{"formula": "a-SiO2 with a surface OH coverage of 4.1 per nm²", "case": "reaction O-H* + RuCp2 → O-Ru(C5H5)* + CpH (RuCp2 = bis(cyclopentadienyl)ruthenium) at a full inhibitor layer of bis(dimethylamino)dimethylsilane (bound by SiMe2(NMe2)2 + H* → SiC4H12N* + C2H7N; 2.1 per nm²), 1.45 nm² cell", "xc": "rev-vdW-DF2//r2SCAN+rVV10", "remark": "not checked against measurements; an unconfirmed saddle; one patch of a glass that a learned potential made; the slab has a lower form", "ΔETS (vs. separated reactants) [eV]": 1.75, "activation energy Ea referenced to the adsorbed state [eV]": 2.45, "increase in TS energy caused by the inhibitor, relative to the uninhibited surface, each at its best site [eV]": 1.11}
{"formula": "a-Si3N4 surface bearing 4.3 NH2 groups and 4.3 NH groups per nm²", "case": "reaction [C2F3O2]* + MoCl5 → Cl* + [C2F3O2]MoCl4 at a full inhibitor layer of CF3COOH (bound by CF3COOH + NH2* → C2O2F3* + NH3; 3.4 per nm²), 1.16 nm² cell", "xc": "r2SCAN+rVV10", "remark": "not checked against measurements; its edge-sharing tetrahedra may be unusually reactive; one patch of a glass that a learned potential made; the slab has a lower form", "ΔETS (vs. separated reactants) [eV]": 1.37, "activation energy Ea referenced to the adsorbed state [eV]": 2.07, "ΔE, separated reactants → adsorbed products [eV]": -0.22, "overall energy change of reaction from isolated reactants to isolated products [eV]": 0.25}
{"formula": "amorphous HfO2 with 6.7 OH per nm²", "case": "reaction O-H* + Hf(NMe2)4 → O-Hf(NMe2)3* + HNMe2 (Hf(NMe2)4 = tetrakis(dimethylamido)hafnium) at a full inhibitor layer of trimethoxy(propyl)silane (bound by Si(nPr)(OMe)3 + H* → SiC5H13O2* + CH4O; 2.5 per nm²), 1.19 nm² cell", "xc": "r2SCAN+rVV10", "remark": "not checked against measurements; an unconfirmed saddle; one patch of a glass that a learned potential made", "ΔETS (vs. separated reactants) [eV]": 1.74, "activation energy Ea referenced to the adsorbed state [eV]": 2.43, "increase in TS energy caused by the inhibitor, relative to the uninhibited surface, each at its best site [eV]": 3.80}
{"formula": "clean Ru(0001) surface", "case": "reaction C5HF6O2* + H2 → Hhfac + H* at a full inhibitor layer of hexafluoroacetylacetone (enol) (bound by Hhfac → C5HO2F6* + ½ H2; 2.5 per nm²), 1.57 nm² cell", "xc": "rev-vdW-DF2//r2SCAN+rVV10", "remark": "r2SCAN+rVV10 missed its lab check on layers' densities and losses", "ΔETS (vs. separated reactants) [eV]": 0.25, "ΔE, separated reactants → adsorbed products [eV]": -0.53, "overall energy change of reaction from isolated reactants to isolated products [eV]": 1.10, "energy cost of desorbing the volatile by-product [eV]": 1.63}
{"formula": "bare W(110)", "case": "reaction WCl5 → WCl4* + Cl* at a full inhibitor layer of bis(dimethylamino)dimethylsilane (bound by SiMe2(NMe2)2 → SiC4H12N* + C2H6N*; 1.3 per nm²), 1.48 nm² cell", "xc": "optB88-vdW//r2SCAN+rVV10", "remark": "not checked against measurements; the top may be a constrained point on the way into the layer", "ΔETS (vs. separated reactants) [eV]": -1.03}
{"formula": "clean Cu(111) surface", "case": "reaction [C5H4N]* + Hf(NMe2)4 → NMe2* + [C5H4N]Hf(NMe2)3* (Hf(NMe2)4 = tetrakis(dimethylamido)hafnium) at a full inhibitor layer of pyridine (bound by pyridine → C5H4N* + ½ H2; 4.7 per nm²), 1.48 nm² cell", "xc": "rev-vdW-DF2//r2SCAN+rVV10", "remark": "not checked against measurements; a surface atom is drawn up, over an unknown barrier; from a constrained structure, not a true saddle", "ΔETS (vs. separated reactants) [eV]": 2.20, "activation energy Ea referenced to the adsorbed state [eV]": 2.75}
{"formula": "a-Al2O3 with a surface OH coverage of 7.2 per nm²", "case": "reaction Mo(cht)(CO)3 → Mo(cht)(CO)2* + CO (Mo(cht)(CO)3 = tricarbonyl(cycloheptatriene)molybdenum) at a full inhibitor layer of acetic acid (bound by AcOH + OH* → C2H3O2* + H2O; 5.4 per nm²), 1.11 nm² cell", "xc": "ωB97M-V//r2SCAN+rVV10", "remark": "not checked against measurements; a surface atom is drawn up, over an unknown barrier; from a constrained structure, not a true saddle; one patch of a glass that a learned potential made; the reference layer relaxed to a lower form; the slab has a lower form", "ΔETS (vs. separated reactants) [eV]": 2.66, "activation energy Ea referenced to the adsorbed state [eV]": 3.46, "increase in TS energy caused by the inhibitor, relative to the uninhibited surface, each at its best site [eV]": 2.48}
{"formula": "pristine (100) surface of TiN", "case": "reaction [C4H10O3P]* + Ru(PhEt)(Et-chd) → [C4H10O3P]Ru(PhEt)* + Et-chd (Ru(PhEt)(Et-chd) = (1-ethyl-1,4-cyclohexadiene)(ethylbenzene)ruthenium) at a full inhibitor layer of butylphosphonic acid (bound by BuPO3H2 → PC4H10O3* + ½ H2; 5.6 per nm²), 1.78 nm² cell", "xc": "optB88-vdW//r2SCAN+rVV10", "remark": "not checked against measurements; from a constrained structure, not a true saddle", "ΔETS (vs. separated reactants) [eV]": 8.25}